6H-silicon carbide (P63mc, No. 186) (P63mc configuration 2 prior to optimization) was studied in PBE+D3(BJ), where its relative energy E_rel vs. the P63mc (form 1) polymorph equals -0.06 meV/atom.
wurtzite zinc sulfide (P63mc, No. 186) (input structure: wurtzite (B4)) was studied in PBE+D3(BJ) (remark: doubtful: it includes the strain energy of another functional's geometry), where its relative energy E_rel vs. the P63mc (form 1) polymorph equals 2.77 meV/atom.